Calculated properties

SrPtGe3 [I4mm, No. 107] by DFT (r2SCAN) -> phonon-limited basal-plane resistivity at 300 K 19.50 μΩ-cm, phonon contribution to the c-axis resistivity at 300 K 27.64 μΩ-cm, λ_e-ph 0.440, electron mean free path at 300 K 8.537 nm
TiZn [P4/mmm, No. 123] by DFT (PBEsol) -> phonon-limited basal-plane resistivity at 300 K 16.23 μΩ-cm, phonon contribution to the c-axis resistivity at 300 K 28.01 μΩ-cm, λ_e-ph 0.403, electron mean free path at 300 K 4.724 nm
Sr2Rh3Al [R-3m, No. 166] by DFT (r2SCAN) -> phonon-limited basal-plane resistivity at 300 K 28.91 μΩ-cm, phonon contribution to the c-axis resistivity at 300 K 23.24 μΩ-cm, λ_e-ph 0.341, electron mean free path at 300 K 7.518 nm
W3N [P6322, No. 182], at the lattice parameters of Ti3N by DFT (PBEsol) -> phonon-limited basal-plane resistivity at 300 K 58.81 μΩ-cm, phonon contribution to the c-axis resistivity at 300 K 52.16 μΩ-cm, λ_e-ph 0.882, electron mean free path at 300 K 2.401 nm
WCoGe [P63mc] by DFT (r2SCAN) (remark: doubtful) -> phonon-limited basal-plane resistivity at 300 K 184.2 μΩ-cm, phonon contribution to the c-axis resistivity at 300 K 92.21 μΩ-cm, λ_e-ph 1.232, electron mean free path at 300 K 1.050 nm
hcp Pd [P63/mmc] by DFT (PBEsol) -> phonon-limited basal-plane resistivity at 300 K 13.87 μΩ-cm, phonon contribution to the c-axis resistivity at 300 K 14.24 μΩ-cm, λ_e-ph 0.568, electron mean free path at 300 K 4.135 nm [measured: Pd (Fm-3m): resistivity 10.8 μΩ cm (293 K); Pd (fcc, Fm-3m): resistivity 10.8 μΩ cm (273 K)]
CuRh2 [P-3m1, No. 164] by DFT (PBEsol) -> phonon-limited basal-plane resistivity at 300 K 6.254 μΩ-cm, phonon contribution to the c-axis resistivity at 300 K 6.327 μΩ-cm, λ_e-ph 0.254, electron mean free path at 300 K 9.653 nm
SrAuPtSi2 [I-4m2, No. 119], at the lattice parameters of SrAuCuSi2 by DFT (PBEsol) -> phonon-limited basal-plane resistivity at 300 K 32.89 μΩ-cm, phonon contribution to the c-axis resistivity at 300 K 21.34 μΩ-cm, λ_e-ph 0.629, electron mean free path at 300 K 5.423 nm
AgAl5 [P-3m1, No. 164] by DFT (r2SCAN) -> phonon-limited basal-plane resistivity at 300 K 5.051 μΩ-cm, phonon contribution to the c-axis resistivity at 300 K 7.502 μΩ-cm, λ_e-ph 0.439, electron mean free path at 300 K 15.43 nm
ScLaAl2Si2 [P-3m1, No. 164] by DFT (r2SCAN) -> phonon-limited basal-plane resistivity at 300 K 24.17 μΩ-cm, phonon contribution to the c-axis resistivity at 300 K 43.11 μΩ-cm, λ_e-ph 0.225, electron mean free path at 300 K 10.62 nm
Mg2AgAu4 [I4/mmm, No. 139] by DFT (r2SCAN) -> phonon-limited basal-plane resistivity at 300 K 6.987 μΩ-cm, phonon contribution to the c-axis resistivity at 300 K 9.616 μΩ-cm, λ_e-ph 0.271, electron mean free path at 300 K 19.18 nm
IrRu2 [I4/mmm, No. 139], at the lattice parameters of IrPt2 by DFT (r2SCAN) (remark: doubtful) -> phonon-limited basal-plane resistivity at 300 K 17.79 μΩ-cm, phonon contribution to the c-axis resistivity at 300 K 20.30 μΩ-cm, λ_e-ph 1.081, electron mean free path at 300 K 3.075 nm
Hf2CS [R-3m, No. 166] by DFT (r2SCAN) -> phonon-limited basal-plane resistivity at 300 K 25.17 μΩ-cm, phonon contribution to the c-axis resistivity at 300 K 167.4 μΩ-cm, λ_e-ph 0.382, electron mean free path at 300 K 8.467 nm
AuCu [P-6m2, No. 187] by DFT (r2SCAN) -> phonon-limited basal-plane resistivity at 300 K 4.941 μΩ-cm, phonon contribution to the c-axis resistivity at 300 K 5.089 μΩ-cm, λ_e-ph 0.319, electron mean free path at 300 K 17.17 nm [measured: AuCu (Fm-3m): resistivity 14 μΩ cm (atomically disordered)]
TiCu3 [P63/mmc, No. 194], at the lattice parameters of TiRh3 by DFT (PBEsol) -> phonon-limited basal-plane resistivity at 300 K 49.47 μΩ-cm, phonon contribution to the c-axis resistivity at 300 K 78.47 μΩ-cm, λ_e-ph 0.686, electron mean free path at 300 K 2.037 nm
Mg3Zr [P-6m2, No. 187] by DFT (PBEsol) -> phonon-limited basal-plane resistivity at 300 K 17.06 μΩ-cm, phonon contribution to the c-axis resistivity at 300 K 25.40 μΩ-cm, λ_e-ph 0.440, electron mean free path at 300 K 8.338 nm
Zr2InMg [P4/mmm, No. 123], at the lattice parameters of Zr2InAl by DFT (PBEsol) -> phonon-limited basal-plane resistivity at 300 K 22.69 μΩ-cm, phonon contribution to the c-axis resistivity at 300 K 73.90 μΩ-cm, λ_e-ph 0.488, electron mean free path at 300 K 4.641 nm
NbCo4Al5 [P4/mmm] by DFT (r2SCAN) -> phonon-limited basal-plane resistivity at 300 K 10.49 μΩ-cm, phonon contribution to the c-axis resistivity at 300 K 11.14 μΩ-cm, λ_e-ph 0.120, electron mean free path at 300 K 23.90 nm
D019 MoIr3 by DFT (r2SCAN) -> phonon-limited basal-plane resistivity at 300 K 15.03 μΩ-cm, phonon contribution to the c-axis resistivity at 300 K 14.57 μΩ-cm, λ_e-ph 0.408, electron mean free path at 300 K 7.299 nm
TiNiGe [P4/nmm, No. 129] by DFT (PBEsol) (remark: doubtful) -> phonon-limited basal-plane resistivity at 300 K 38.93 μΩ-cm, phonon contribution to the c-axis resistivity at 300 K 47.99 μΩ-cm, λ_e-ph 0.145, electron mean free path at 300 K 8.733 nm
TaNbWCu [P4mm, No. 99] by DFT (r2SCAN) -> phonon-limited basal-plane resistivity at 300 K 33.96 μΩ-cm, phonon contribution to the c-axis resistivity at 300 K 29.83 μΩ-cm, λ_e-ph 0.713, electron mean free path at 300 K 3.566 nm
WPd3 [I4/mmm] by DFT (PBEsol) -> phonon-limited basal-plane resistivity at 300 K 13.34 μΩ-cm, phonon contribution to the c-axis resistivity at 300 K 41.46 μΩ-cm, λ_e-ph 0.320, electron mean free path at 300 K 6.697 nm
In2AlAs3 [P-3m1, No. 164] by DFT (PBEsol) -> phonon-limited basal-plane resistivity at 300 K 40.62 μΩ-cm, phonon contribution to the c-axis resistivity at 300 K 38.53 μΩ-cm, λ_e-ph 1.121, electron mean free path at 300 K 3.019 nm
Ti3AgN2 [P63/mmc] by DFT (r2SCAN) -> phonon-limited basal-plane resistivity at 300 K 55.72 μΩ-cm, phonon contribution to the c-axis resistivity at 300 K 37.47 μΩ-cm, λ_e-ph 0.658, electron mean free path at 300 K 3.089 nm
Ti4GaGe [P4/mmm, No. 123], at the lattice parameters of V4GaGe by DFT (PBEsol) -> phonon-limited basal-plane resistivity at 300 K 43.20 μΩ-cm, phonon contribution to the c-axis resistivity at 300 K 32.21 μΩ-cm, λ_e-ph 0.344, electron mean free path at 300 K 4.265 nm
Nb2RhNiCu2Al2 [P-4m2, No. 115] by DFT (r2SCAN) -> phonon-limited basal-plane resistivity at 300 K 68.43 μΩ-cm, phonon contribution to the c-axis resistivity at 300 K 66.25 μΩ-cm, λ_e-ph 0.541, electron mean free path at 300 K 3.264 nm
TiCoAl [I4mm, No. 107], under uniaxial strain of -1.5% in the [001] direction, other dimensions fixed by DFT (r2SCAN) -> phonon-limited basal-plane resistivity at 300 K 56.08 μΩ-cm, phonon contribution to the c-axis resistivity at 300 K 39.14 μΩ-cm, λ_e-ph 0.596, electron mean free path at 300 K 3.380 nm
Ag3GeS4 [I-42m, No. 121] by DFT (r2SCAN) -> phonon-limited basal-plane resistivity at 300 K 176.6 μΩ-cm, phonon contribution to the c-axis resistivity at 300 K 190.2 μΩ-cm, λ_e-ph 0.790, electron mean free path at 300 K 1.530 nm
TiTaAlC [P-6m2, No. 187] by DFT (PBEsol) -> phonon-limited basal-plane resistivity at 300 K 16.92 μΩ-cm, phonon contribution to the c-axis resistivity at 300 K 32.24 μΩ-cm, λ_e-ph 0.195, electron mean free path at 300 K 10.56 nm
PdCuIn4 [P4/mmm, No. 123] by DFT (r2SCAN) -> phonon-limited basal-plane resistivity at 300 K 6.174 μΩ-cm, phonon contribution to the c-axis resistivity at 300 K 7.206 μΩ-cm, λ_e-ph 0.332, electron mean free path at 300 K 16.68 nm
MgCu2B2 [I4/mmm, No. 139] by DFT (r2SCAN) -> phonon-limited basal-plane resistivity at 300 K 16.92 μΩ-cm, phonon contribution to the c-axis resistivity at 300 K 13.80 μΩ-cm, λ_e-ph 0.520, electron mean free path at 300 K 8.463 nm
PtRhCuAl [P42/mmc, No. 131] by DFT (r2SCAN) -> phonon-limited basal-plane resistivity at 300 K 10.48 μΩ-cm, phonon contribution to the c-axis resistivity at 300 K 8.864 μΩ-cm, λ_e-ph 0.131, electron mean free path at 300 K 21.38 nm